We ran r²SCAN on cristobalite-type boron arsenate (temperature: 300, grain: 20) and found that its κL along the highest-κ direction at 300 K (r2SCAN, BTE) is 44.90 W m-1 K-1, its lattice contribution to the thermal conductivity at 300 K (directional average, single isotope per element, r2SCAN + BTE) is 42.38 W m-1 K-1, its four-phonon scattering rate of heat-carrying phonons normalized to their total rate at 300 K (Boltzmann equation, r2SCAN functional) is 11.0 %, its MFP below which phonons contribute 50% of κ_lat at 300 K (r²SCAN, BTE) is 81.2 nm, its phononic thermal conductivity κph parallel to the crystallographic a axis at 300 K from the BTE at the r2SCAN level is 44.90 W m-1 K-1 and its b-axis κl at T = 300 K obtained by solving the BTE with the r²SCAN functional is 44.90 W m-1 K-1.
We ran r²SCAN+D4 on Ge₂Te₃ (R-3) (temperature: 300) and found that its κL along the highest-κ direction at 300 K (r2SCAN, BTE) is 0.69 W m-1 K-1, its lattice contribution to the thermal conductivity at 300 K (directional average, single isotope per element, r2SCAN + BTE) is 0.56 W m-1 K-1, its four-phonon scattering rate of heat-carrying phonons normalized to their total rate at 300 K (Boltzmann equation, r2SCAN functional) is 20.8 %, its MFP below which phonons contribute 50% of κ_lat at 300 K (r²SCAN, BTE) is 5.0 nm, its phononic thermal conductivity κph parallel to the crystallographic a axis at 300 K from the BTE at the r2SCAN level is 0.69 W m-1 K-1 and its b-axis κl at T = 300 K obtained by solving the BTE with the r²SCAN functional is 0.69 W m-1 K-1.
We ran r²SCAN on LuAgMgTe3 (P63mc) (temperature: 300) and found that its κL along the highest-κ direction at 300 K (r2SCAN, BTE) is 1.15 W m-1 K-1, its lattice contribution to the thermal conductivity at 300 K (directional average, single isotope per element, r2SCAN + BTE) is 1.01 W m-1 K-1, its four-phonon scattering rate of heat-carrying phonons normalized to their total rate at 300 K (Boltzmann equation, r2SCAN functional) is 30.5 %, its MFP below which phonons contribute 50% of κ_lat at 300 K (r²SCAN, BTE) is 43.8 nm, its phononic thermal conductivity κph parallel to the crystallographic a axis at 300 K from the BTE at the r2SCAN level is 1.15 W m-1 K-1 and its b-axis κl at T = 300 K obtained by solving the BTE with the r²SCAN functional is 1.15 W m-1 K-1.
When HfO₁₁Ta₂Zr₂ (C2) (temperature: 300) is calculated with r²SCAN, the κL along the highest-κ direction at 300 K (r2SCAN, BTE) is 10.18 W m-1 K-1, the lattice contribution to the thermal conductivity at 300 K (directional average, single isotope per element, r2SCAN + BTE) is 7.41 W m-1 K-1, the four-phonon scattering rate of heat-carrying phonons normalized to their total rate at 300 K (Boltzmann equation, r2SCAN functional) is 11.1 %, the MFP below which phonons contribute 50% of κ_lat at 300 K (r²SCAN, BTE) is 18.6 nm, the phononic thermal conductivity κph parallel to the crystallographic a axis at 300 K from the BTE at the r2SCAN level is 9.80 W m-1 K-1 and the b-axis κl at T = 300 K obtained by solving the BTE with the r²SCAN functional is 10.18 W m-1 K-1.
We ran r²SCAN on chalcopyrite BCuS₂ and found that its κL along the highest-κ direction at 300 K (r2SCAN, BTE) is 12.80 W m-1 K-1.
We ran r²SCAN on Ge₂HfLu₄O₁₂ (P-1) and found that its κL along the highest-κ direction at 300 K (r2SCAN, BTE) is 3.74 W m-1 K-1.
When Ir₂Se₄Zn (Fd-3m) (temperature: 300) is calculated with r²SCAN+rVV10, the κL along the highest-κ direction at 300 K (r2SCAN, BTE) is 18.90 W m-1 K-1, the lattice contribution to the thermal conductivity at 300 K (directional average, single isotope per element, r2SCAN + BTE) is 19.46 W m-1 K-1, the four-phonon scattering rate of heat-carrying phonons normalized to their total rate at 300 K (Boltzmann equation, r2SCAN functional) is 4.0 %, the MFP below which phonons contribute 50% of κ_lat at 300 K (r²SCAN, BTE) is 207.5 nm, the phononic thermal conductivity κph parallel to the crystallographic a axis at 300 K from the BTE at the r2SCAN level is 18.90 W m-1 K-1 and the b-axis κl at T = 300 K obtained by solving the BTE with the r²SCAN functional is 18.90 W m-1 K-1.
When AlMnSi (I4mm) is calculated with r²SCAN, the κL along the highest-κ direction at 300 K (r2SCAN, BTE) is 37.36 W m-1 K-1 and the lattice thermal conductivity enhancement on isotopic purification at 300 K (r2SCAN) is 1.2 %.
We ran r²SCAN on sulvanite-type copper vanadium telluride (temperature: 300) and found that its κL along the highest-κ direction at 300 K (r2SCAN, BTE) is 6.44 W m-1 K-1, its lattice contribution to the thermal conductivity at 300 K (directional average, single isotope per element, r2SCAN + BTE) is 6.58 W m-1 K-1, its four-phonon scattering rate of heat-carrying phonons normalized to their total rate at 300 K (Boltzmann equation, r2SCAN functional) is 12.1 %, its MFP below which phonons contribute 50% of κ_lat at 300 K (r²SCAN, BTE) is 101.0 nm, its phononic thermal conductivity κph parallel to the crystallographic a axis at 300 K from the BTE at the r2SCAN level is 6.44 W m-1 K-1 and its b-axis κl at T = 300 K obtained by solving the BTE with the r²SCAN functional is 6.44 W m-1 K-1.
We ran r²SCAN on ZnBeTe2 (I-42d) (temperature: 300) and found that its κL along the highest-κ direction at 300 K (r2SCAN, BTE) is 16.32 W m-1 K-1, its lattice contribution to the thermal conductivity at 300 K (directional average, single isotope per element, r2SCAN + BTE) is 16.91 W m-1 K-1, its four-phonon scattering rate of heat-carrying phonons normalized to their total rate at 300 K (Boltzmann equation, r2SCAN functional) is 9.1 %, its MFP below which phonons contribute 50% of κ_lat at 300 K (r²SCAN, BTE) is 183.2 nm, its phononic thermal conductivity κph parallel to the crystallographic a axis at 300 K from the BTE at the r2SCAN level is 16.32 W m-1 K-1 and its b-axis κl at T = 300 K obtained by solving the BTE with the r²SCAN functional is 16.32 W m-1 K-1.
When HgP₂ (Pna2₁) (temperature: 300) is calculated with r²SCAN, the κL along the highest-κ direction at 300 K (r2SCAN, BTE) is 2.52 W m-1 K-1, the lattice contribution to the thermal conductivity at 300 K (directional average, single isotope per element, r2SCAN + BTE) is 1.95 W m-1 K-1, the four-phonon scattering rate of heat-carrying phonons normalized to their total rate at 300 K (Boltzmann equation, r2SCAN functional) is 17.0 %, the MFP below which phonons contribute 50% of κ_lat at 300 K (r²SCAN, BTE) is 97.9 nm, the phononic thermal conductivity κph parallel to the crystallographic a axis at 300 K from the BTE at the r2SCAN level is 1.99 W m-1 K-1 and the b-axis κl at T = 300 K obtained by solving the BTE with the r²SCAN functional is 1.31 W m-1 K-1.
We ran r²SCAN on O₈Pt₃Sn (R-3m) (temperature: 300) and found that its κL along the highest-κ direction at 300 K (r2SCAN, BTE) is 59.22 W m-1 K-1, its lattice contribution to the thermal conductivity at 300 K (directional average, single isotope per element, r2SCAN + BTE) is 58.84 W m-1 K-1, its four-phonon scattering rate of heat-carrying phonons normalized to their total rate at 300 K (Boltzmann equation, r2SCAN functional) is 3.2 %, its MFP below which phonons contribute 50% of κ_lat at 300 K (r²SCAN, BTE) is 252.5 nm, its phononic thermal conductivity κph parallel to the crystallographic a axis at 300 K from the BTE at the r2SCAN level is 59.22 W m-1 K-1 and its b-axis κl at T = 300 K obtained by solving the BTE with the r²SCAN functional is 59.22 W m-1 K-1.
When CaAl9Bi2Sb7Te (R3m) (temperature: 300) is calculated with r²SCAN, the κL along the highest-κ direction at 300 K (r2SCAN, BTE) is 17.03 W m-1 K-1, the lattice contribution to the thermal conductivity at 300 K (directional average, single isotope per element, r2SCAN + BTE) is 13.21 W m-1 K-1, the four-phonon scattering rate of heat-carrying phonons normalized to their total rate at 300 K (Boltzmann equation, r2SCAN functional) is 25.3 %, the MFP below which phonons contribute 50% of κ_lat at 300 K (r²SCAN, BTE) is 78.1 nm, the phononic thermal conductivity κph parallel to the crystallographic a axis at 300 K from the BTE at the r2SCAN level is 17.03 W m-1 K-1 and the b-axis κl at T = 300 K obtained by solving the BTE with the r²SCAN functional is 17.03 W m-1 K-1.
When CaP₂SnZn (P6₃mc) (temperature: 300) is calculated with r²SCAN+rVV10, the κL along the highest-κ direction at 300 K (r2SCAN, BTE) is 7.50 W m-1 K-1, the lattice contribution to the thermal conductivity at 300 K (directional average, single isotope per element, r2SCAN + BTE) is 6.46 W m-1 K-1, the four-phonon scattering rate of heat-carrying phonons normalized to their total rate at 300 K (Boltzmann equation, r2SCAN functional) is 4.7 %, the MFP below which phonons contribute 50% of κ_lat at 300 K (r²SCAN, BTE) is 66.4 nm, the phononic thermal conductivity κph parallel to the crystallographic a axis at 300 K from the BTE at the r2SCAN level is 7.50 W m-1 K-1 and the b-axis κl at T = 300 K obtained by solving the BTE with the r²SCAN functional is 7.50 W m-1 K-1.
We ran r²SCAN+rVV10 on ordered Mg₀.₅Zn₀.₅Te (P-4m2) (temperature: 300) and found that its κL along the highest-κ direction at 300 K (r2SCAN, BTE) is 12.30 W m-1 K-1, its lattice contribution to the thermal conductivity at 300 K (directional average, single isotope per element, r2SCAN + BTE) is 12.15 W m-1 K-1, its four-phonon scattering rate of heat-carrying phonons normalized to their total rate at 300 K (Boltzmann equation, r2SCAN functional) is 20.0 %, its MFP below which phonons contribute 50% of κ_lat at 300 K (r²SCAN, BTE) is 217.7 nm, its phononic thermal conductivity κph parallel to the crystallographic a axis at 300 K from the BTE at the r2SCAN level is 12.30 W m-1 K-1 and its b-axis κl at T = 300 K obtained by solving the BTE with the r²SCAN functional is 12.30 W m-1 K-1.
When LiBC (lithium borocarbide) (P6₃/mmc) (temperature: 300) is calculated with r²SCAN, the κL along the highest-κ direction at 300 K (r2SCAN, BTE) is 128.89 W m-1 K-1, the lattice contribution to the thermal conductivity at 300 K (directional average, single isotope per element, r2SCAN + BTE) is 107.86 W m-1 K-1, the four-phonon scattering rate of heat-carrying phonons normalized to their total rate at 300 K (Boltzmann equation, r2SCAN functional) is 11.3 %, the MFP below which phonons contribute 50% of κ_lat at 300 K (r²SCAN, BTE) is 41.2 nm, the phononic thermal conductivity κph parallel to the crystallographic a axis at 300 K from the BTE at the r2SCAN level is 128.89 W m-1 K-1 and the b-axis κl at T = 300 K obtained by solving the BTE with the r²SCAN functional is 128.89 W m-1 K-1.